Simulation summary

Formula & Space group & Theory & Result \\
\hline
CoHf3Se6 & R-3 & DFT (r2SCAN) & sizes of spin moments (with spin-orbit coupling, Co) 1.86 μB \\
CoPd4Pt3 & C2/m & DFT (r2SCAN) & sizes of spin moments (with spin-orbit coupling, Co) 2.30 μB; sizes of spin moments (with spin-orbit coupling, Pd) 0.33 μB; net spin moment (with spin-orbit coupling) 4.11 μB per formula unit \\
Ba2AmTaO6 & R-3 & DFT (r2SCAN) & sizes of spin moments (with spin-orbit coupling, Am) 5.16 μB; net spin moment (with spin-orbit coupling) 5.82 μB per formula unit \\
Te$_2$V & R3m & r²SCAN+rVV10 & sizes of spin moments (with spin-orbit coupling, V) 1.24 μB \\
Br$_2$I$_4$Tl$_2$V & C2/m & r²SCAN+U+rVV10 & sizes of spin moments (with spin-orbit coupling, V) 1.26 μB; net spin moment (with spin-orbit coupling) 1.03 μB per formula unit \\
Fe2VSn & Fm-3m & DFT (r2SCAN) & sizes of spin moments (with spin-orbit coupling, Fe) 2.21 μB \\
AuFeSn$_2$ & P$\bar{3}$m1 & DFT (r2SCAN) & sizes of spin moments (with spin-orbit coupling, Fe) 2.65 μB \\
Li4PtCrO6 & C2 & DFT (r2SCAN) & sizes of spin moments (with spin-orbit coupling, Cr) 1.75 μB; net spin moment (with spin-orbit coupling) 2.01 μB per formula unit \\
HfMoO$_4$ & C2/m & r²SCAN+U & sizes of spin moments (with spin-orbit coupling, Mo) 1.15 μB \\
Br$_7$Cs$_4$Np & C2/m & r²SCAN+U & sizes of spin moments (with spin-orbit coupling, Np) 3.63 μB; net spin moment (with spin-orbit coupling) 3.88 μB per formula unit \\
Cr1 La1 O6 Pt1 & P-31c & DFT (r2SCAN) & sizes of spin moments (with spin-orbit coupling, Cr) 1.32 μB \\
O$_6$PuRuSr$_2$ & P2$_1$/c & DFT (r2SCAN) & sizes of spin moments (with spin-orbit coupling, Pu) 3.24 μB; sizes of spin moments (with spin-orbit coupling, Ru) 1.05 μB; net spin moment (with spin-orbit coupling) 1.85 μB per formula unit \\
Pu2H2Br3Cl & P3m1 & r²SCAN+rVV10 & sizes of spin moments (with spin-orbit coupling, Pu) 4.13 μB \\
Cr$_2$HgO$_{14}$P$_4$ & P$\bar{1}$ & r²SCAN+U & sizes of spin moments (with spin-orbit coupling, Cr) 2.40 μB \\
Tl2Y2US6 & C2/m & r²SCAN+rVV10 & sizes of spin moments (with spin-orbit coupling, U) 1.76 μB \\
C1b AuMnSn & - & DFT (r2SCAN) & sizes of spin moments (with spin-orbit coupling, Mn) 4.24 μB; net spin moment (with spin-orbit coupling) 4.20 μB per formula unit \\
MnO$_6$PbTe & P312 & r²SCAN+U & sizes of spin moments (with spin-orbit coupling, Mn) 2.63 μB \\
Ce2O2Te & I4/mmm & DFT (r2SCAN) & sizes of spin moments (with spin-orbit coupling, Ce) 0.91 μB; net spin moment (with spin-orbit coupling) 1.98 μB per formula unit \\
Cr$_2$Ir$_5$Rh & Amm2 & DFT (r2SCAN) & sizes of spin moments (with spin-orbit coupling, Cr) 2.03 μB; sizes of spin moments (with spin-orbit coupling, Rh) 0.32 μB; sizes of spin moments (with spin-orbit coupling, Ir) 0.33 μB; net spin moment (with spin-orbit coupling) 2.09 μB per formula unit \\
AuCoSb$_2$ & P$\bar{3}$m1 & DFT (r2SCAN) & sizes of spin moments (with spin-orbit coupling, Co) 0.62 μB; net spin moment (with spin-orbit coupling) 0.60 μB per formula unit \\
Br$_8$IrMn$_2$ & C2/m & r²SCAN+U+rVV10 & sizes of spin moments (with spin-orbit coupling, Mn) 4.46 μB; sizes of spin moments (with spin-orbit coupling, Ir) 0.31 μB; net spin moment (with spin-orbit coupling) 9.12 μB per formula unit \\
I$_4$InNp & C2/c & r²SCAN+rVV10 & sizes of spin moments (with spin-orbit coupling, Np) 3.71 μB; net spin moment (with spin-orbit coupling) 3.89 μB per formula unit \\
Ca$_2$CdNpO$_6$ & R3 & r²SCAN+U & sizes of spin moments (with spin-orbit coupling, Np) 0.98 μB \\
NiO$_8$S$_2$Sn & C2/m & r²SCAN+U & sizes of spin moments (with spin-orbit coupling, Ni) 1.73 μB \\
SbTi$_2$Zr & Cmcm & DFT (r2SCAN) & sizes of spin moments (with spin-orbit coupling, Ti) 0.68 μB \\
F$_6$MnSnZn & P$\bar{3}$1c & r²SCAN+U & sizes of spin moments (with spin-orbit coupling, Mn) 4.27 μB; net spin moment (with spin-orbit coupling) 5.00 μB per formula unit \\
CmTeF & P4/nmm & DFT (r2SCAN) & sizes of spin moments (with spin-orbit coupling, Cm) 6.44 μB \\
FeO$_6$Ta$_2$ & P2 & r²SCAN+U & sizes of spin moments (with spin-orbit coupling, Fe) 3.45 μB \\
CCoFe$_2$Sn & Cmmm & DFT (r2SCAN) & sizes of spin moments (with spin-orbit coupling, Fe) 2.30 μB \\
NpPu2F8 & C2/m & DFT (r2SCAN) & sizes of spin moments (with spin-orbit coupling, Np) 3.40 μB; sizes of spin moments (with spin-orbit coupling, Pu) 4.69 μB; net spin moment (with spin-orbit coupling) 14.61 μB per formula unit \\
Fe$_2$Hf$_3$Zr$_4$ & P$\bar{1}$ & DFT (r2SCAN) & sizes of spin moments (with spin-orbit coupling, Fe) 1.62 μB \\
CrO$_6$SbSr$_2$ & P2$_1$/c & r²SCAN+U & sizes of spin moments (with spin-orbit coupling, Cr) 2.43 μB \\